According to PBEsol, In5N4As (Imm2) has a density of states within about 0.2 eV of the Fermi energy of 0.100 states/eV per atom, a shear modulus (VRH average) of 42.13 GPa, a Young's modulus (Voigt–Reuss–Hill average) of 112.2 GPa, a VRH Poisson's ratio of 0.331, a theoretical Vickers hardness (H_v, empirical model) of 6.362 GPa and a polycrystalline longitudinal sound velocity of 4.982 km/s.

At the BEEF-vdW level, Fr2MoCuI6 (Fm-3m) (pressure: 0.5 GPa) (remark: not the ground state) shows an atomic volume of 39.6 Å³/atom.